Calculated properties

| Compound | Space group | Case | Functional | Remark | Result |
|---|---|---|---|---|---|
| oxidation of the Si-H bond of Si(OSiH3)(SiH3)2-H by H2SO5 in aqueous solution, Si(OSiH3)(SiH3)2-H modelling native SiOx on Si | - | 3 further explicit waters, etchant at 1 mol/L, its parts already together, one-step oxidation | r2SCAN-D4/SMD//B3LYP-D4 | this method missed its lab check | Gibbs energy of the reactant complex relative to the separated reactants (25 °C) 29.0 kJ/mol; Gibbs energy of the transition state relative to the separated reactants (Si-O forms, H-O forms, Si-H breaks, O-O breaks and H transfer, 25 °C) 100.6 kJ/mol; Gibbs energy of the product complex relative to the separated reactants (25 °C) -413.3 kJ/mol |
| amorphous InGaZnO4 generated with a cooling rate of 3 K/ps | - | O atom (bonded to 1 In, 1 Ga and 1 Zn; 3.60 Å from the defect) at interstitial H (charge -1; as H on metal; nearest metals Zn at 1.6 Å, Ga at 1.7 Å, Zn at 3.0 Å, Ga at 3.2 Å and In at 3.3 Å) | HSE06 on r2SCAN geometries | such values missed their lab check; a learned potential made the glass; usually not the lowest form at this charge | quadrupole coupling C_Q of ¹⁷O 5.33 MHz |
| zinc-blende ZnS | F-43m | Ge on Zn's site, charge 0, atom: S with 3 Zn at 2.31 to 2.32 Å and 1 Ge at 2.57 Å, 2.6 Å from the defect | HSE06 ΔSCF on r2SCAN geometries | such values missed their lab check, which had only other elements | core-level S 2p binding-energy shift (relative to the perfect crystal) -0.41 eV |
| ZnTe (F-43m) with 6.25% of the Te atoms replaced by Cl (1.1×10²¹ cm⁻³) | - | periodic array of neutral dopants, at the undoped r2SCAN+rVV10 lattice, no spin-orbit coupling | HSE06 on r2SCAN geometries | not checked against measurements | shift on doping of the lowest level into which the conduction band edge splits -0.442 eV; spectral weight of the lowest level into which the conduction band edge splits 82 %; shift on doping of the second-lowest level into which the conduction band edge splits 0.615 eV; spectral weight of the second-lowest level into which the conduction band edge splits 11 % |
| ZrO2(-111) (monoclinic, hydroxylated, bridging OH at 4.5 nm⁻²) | - | C atom (in C16H41HfN4; bonded to 2 H, N and C; one of 8 alike) of reacted Hf(NEt2)4 (turned into C16H41HfN4 (with H from the slab, on O)), coverage 0.56 per nm² | PBEsol ΔSCF on r2SCAN+rVV10 geometries | not checked against measurements; other products may be lower | core-level C 1s binding-energy shift (relative to C bonded to 2 H, N and C in gaseous Hf(NEt2)4, a mean over 8 such atoms) -0.40 eV |
| vanadium at the coincidence-lattice interface of ruthenium (0001) with the titanium-terminated (111) face of TiN | - | one solute atom per 1.01 nm², matched at 16:13 surface cells, rotated by 13.9°, TiN strained by 0.3% and 0.3% | r²SCAN | not checked against measurements; an idealized interface, with no sites tried inside the TiN | segregation energy from a substitutional site in bulk Ru (negative if bound) (most stable site) -0.12 eV |
| thermal MoOCl4–SiH3N(CH3)2 ALD cycle for MoSi2 on the Mo/Si-terminated (110) face of tetragonal MoSi2 | - | doses: 10 Pa for 2 s then 100 Pa for 10 s, with 5 s purges | a mean-field microkinetic model on RPBE//rev-vdW-DF2 (worse than guessing on published processes) | this model missed its lab check; some by-products' volatility is assumed; no growth of MoSi2, with solid C favoured; that may be false, as this functional puts deposition too far uphill; the amount may depend on the film's assumed reach | net Mo growth per cycle (100 °C) 0.00 atoms/nm²; net Si growth per cycle (100 °C) 0.00 atoms/nm²; net Mo growth per cycle (200 °C) 0.00 atoms/nm²; net Si growth per cycle (200 °C) 0.00 atoms/nm² |
| the reaction Hf(N(CH3)2)4* → Hf(CH3NCH2)(N(CH3)2)3* + H* on Si-terminated HfSi(210) (axes b < c < a) | - | - | RPBE//rev-vdW-DF2 | the reactant is unbound in this method, so this means little | activation barrier from the adsorbed reactant 0.94 eV |
| the transition state of the gas-phase ligand exchange TaI5 + TiCl4 → TaClI4 + TiCl3I | - | singlet path, step 2 of 2 | ωB97X-D3(BJ) | - | Ta-I distance (bond that the reaction breaks) 2.86 Å; Ta-I Mayer bond order (bond that the reaction breaks) 0.64; Ti-Cl distance (bond that the reaction breaks) 3.62 Å; Ti-Cl Mayer bond order (bond that the reaction breaks) 0.03; Ta-Cl distance (bond that the reaction forms) 2.32 Å; Ta-Cl Mayer bond order (bond that the reaction forms) 1.16 |
| amorphous oxide of In and Ga in the atomic ratio 1:5 | - | O atom (bonded to 1 In and 2 Ga; to 2 In and 1 Ga without the defect; 2.33 Å from the defect) at interstitial H (charge -1; as a hydroxyl; nearest metals Ga at 2.2 Å, In at 2.6 Å, Ga at 2.8 Å, Ga at 2.8 Å and Ga at 3.1 Å) | r²SCAN | not checked against measurements; a learned potential made the glass; metals trap two of the electrons, and in HSE06 such forms are almost never as stable as charge +1; includes a lasting rearrangement of the glass; without the cell's charged background, about 0.2 eV higher per unit of positive charge; with the core hole its sign may differ | initial-state O 1s binding-energy shift (relative to its element's mean in the defect-free film) -0.27 eV; initial-state O 1s binding-energy shift (relative to the same atom without the defect) 0.32 eV |
| N-for-C substitution in the near-interface region of SiO2 on polar-oriented 4H-SiC | - | 1.5 Å into the 4H-SiC from interface 1, the Si face, (0001), of 4H-SiC against SiO2, at a site bonded to 4 Si, Fermi level at the VBM of 4H-SiC, against N2 molecules and graphite | r²SCAN | one site in one model; not checked against measurements | formation energy (charge +1) -2.15 eV |
| θ-Al2O3 | #12 | Si–Mg defect pair (Si_Al–Mg_Al), charge -1, spin 1/2, on the Al site with 4 O at a mean 1.77 Å and the Al site with 6 O at a mean 1.93 Å, about C1 symmetry, nucleus: Al with 4 O at 1.77 to 1.82 Å, 2.56 Å from the atom with the most spin | HSE | this charge is never the stable one; the isotropic part lacks core polarization | isotropic ²⁷Al hyperfine coupling a 132 MHz; axial ²⁷Al hyperfine coupling b (A∥ = a + 2b) 14.5 MHz |
| wurtzite ZnO | - | Li–Ag defect pair (Li_Zn–Ag_Zn), charge 0, spin 1, about Cs symmetry, nucleus: Zn with 4 O at 1.95 to 2.01 Å, 3.26 Å from the atom with the most spin | r2SCAN on HSE06 geometries | the isotropic part lacks core polarization | isotropic ⁶⁷Zn hyperfine coupling a -5.34 MHz; axial ⁶⁷Zn hyperfine coupling b (A∥ = a + 2b) 0.72 MHz |
| bare Rh(111) surface | - | surface Rh atom (bonded to 9 Rh, and to O of the adsorbate; 0.1 Å above the adsorbate-free surface's top heavy atom) beside reacted MoOCl4 (split into Cl2MoO (on Rh) and 2 × Cl (on Rh)), coverage 1.01 per nm² | RPBE ΔSCF on r2SCAN+rVV10 geometries | its lab check passed, but had no case like this; other products may be lower | core-level Rh 3d5/2 binding energy (from the Fermi level, calibrated to one measured line) 307.09 eV; core-level Rh 3d5/2 binding-energy shift (relative to the substrate's own line) -0.13 eV |
| clean (110) surface of InAs | - | etch step *InBr + Br2(g) → *InBr-Br + Br (on 1 As), where Br is shared with In (Br2 splitting its Br-Br bond; once the site has reacted with 1 Br2), 1.57 nm² cell | ωB97M-V//r2SCAN+rVV10 | not checked against measurements; other bonds change too; the product isn't quite the equation's | reaction energy (from the separated reactants to the product) -2.23 eV |
| wurtzite-structure AlN containing 16.7 at.% gallium and 16.7 at.% lutetium relative to total cations | - | stress-free, one quasi-random Al32Ga8Lu8N48 cell, uniform polarization reversal through the layered hexagonal structure | GGA-PBEsol | the same calculation in r2SCAN+rVV10 missed its lab check; real films switch at far lower fields | intrinsic coercive field from the path's steepest slope (forward) 23.7 MV/cm; intrinsic coercive field from the path's steepest slope (backward) 23.9 MV/cm |
| step AlH3Cl* + ZrCl3* → ZrHCl3* + AlH2Cl* on ZrAl3(110) (D0_23 structure, Al-terminated) | - | - | RPBE//rev-vdW-DF2 | this method puts whole depositions too far uphill | reaction energy (each species adsorbed separately) -0.88 eV |
| c-In2O3 | - | La substitutional on In (La_In), C2-symmetric In site, charge +2, no free-carrier scattering, 1e20 defects/cm³ | PBEsol (partly with r2SCAN force constants) + T-matrix and Boltzmann transport | the same calculation in r2SCAN missed its lab check on dopants that give free carriers; the defect's scattering is probably a little low; rough, as an atom is too loosely held to be harmonic | reduction of the lattice thermal conductivity at 300 K 43 %; added thermal resistivity at 300 K 58 m K/kW |
| Si(001)/SiO2 interface, model 3 | - | Si dangling bond (backed by three Si, a centre of the Pb family) with added OH near the interface, 0.9 Å into the Si from interface 1 | TASK | one site in one model; one charge is only metastable; a lower structure may be missing; the passivant also bonds to other atoms; includes a wider rearrangement of the stack; its rebonding leaves an atom further out short of a bond; its depth differs with its charge; the same calculation in HSE06 missed its lab check | transition level above valence band of Si (+2/0) -1.06 eV; transition level above valence band of Si (+1/0) -1.88 eV |
| gas-phase dissociative ionization e⁻ + CoCp(NMe3) → CoCp + NMe3⁺ + 2 e⁻ | - | - | B2GP-PLYP-D3(BJ)//ωB97X-D3(BJ) | not checked against measurements | thermochemical threshold energy at 0 K 9.22 eV |
| hexagonal La2O3 | P-3m1 | Al on La's site next to interstitial H, charge -1, atom: Al with 4 O at 1.78 to 1.82 Å, part of the defect | HSE06 ΔSCF on r2SCAN geometries | such values missed their lab check, which had only other elements | core-level Al 2p binding-energy shift (relative to Al on La's site at charge 0) -0.11 eV |
| silver interstitial in amorphous Zr2Al2O7 | - | charge -1, Fermi level at mid-gap, mean over cells' lowest sites | DD-PBE0 on r2SCAN geometries | not checked against measurements; a learned potential made the glass; charge or spin leaves the guest in some cells | solution energy (against a free Ag atom) 2.28 eV |
| amorphous oxide of In and Ga in the atomic ratio 3:1 | - | O atom (bonded to 3 In and 1 Ga; 3.87 Å from the defect) at interstitial H (charge -1; as a hydroxyl; nearest metals In at 2.6 Å, In at 2.6 Å, In at 2.9 Å, In at 3.2 Å and In at 3.5 Å) | r²SCAN | not checked against measurements; a learned potential made the glass; metals trap two of the electrons, and in HSE06 such forms are almost never as stable as charge +1; without the cell's charged background, about 0.2 eV higher per unit of positive charge; with the core hole its sign may differ | initial-state O 1s binding-energy shift (relative to its element's mean in the defect-free film) -0.08 eV; initial-state O 1s binding-energy shift (relative to the same atom without the defect) 0.03 eV |
| the reaction Ni(tmeda)Cl2* + AlI3* → Ni(tmeda)Cl* + AlClI3* on Al-terminated NiAl(100) | - | tmeda: tetramethylethylenediamine | RPBE//rev-vdW-DF2 | this method puts whole depositions too far uphill; an adsorbate has partly split | reaction energy (each species adsorbed separately) -0.38 eV |